First-principles data

r2SCAN run on In_i point defect near the interface of a-Al2O3 on a-InGa3Zn2O8, 2.8 Å into the amorphous InGa3Zn2O8 from interface 1, bonded to 6 O at charge +3, bonded to 1 Ga + 3 O at charge +1 (remark: one site in one model; one charge is only metastable; the glass itself may hold the carrier; includes a wider rearrangement of the stack; not converged with the cell's size; the same calculation in HSE06 missed its lab check) finished: thermodynamic transition level ε(+3/+2) relative to the valence band maximum of amorphous InGa3Zn2O8 = 1.99 eV, thermodynamic transition level ε(+3/+1) relative to the valence band maximum of amorphous InGa3Zn2O8 = 1.84 eV
HISS run on In replacing Hf near the interface of an amorphous HfO2 layer on amorphous InGa3Zn2O8, 1.8 Å into the amorphous HfO2 from interface 1, at a site bonded to 6 O (remark: one site in one model; a metastable level in HSE06; involves a charge at which the stack's own anions bond to each other; the same calculation in HSE06 missed its lab check) finished: thermodynamic transition level ε(+1/0) relative to the valence band maximum of amorphous InGa3Zn2O8 = 2.59 eV